Simulation summary

Q: What does r2SCAN+rVV10 on rev-vdW-DF2 geometries give for an ordered monolayer of the amine C8H19N (R-NH2 → RNH2*, R = octyl) on pristine Cu(100) (5.26 molecules per nm², 2 per cell) (remark: this kind of calculation missed its lab check; such changes were mostly too negative)?
A: The ΔΦ is -2.93 eV.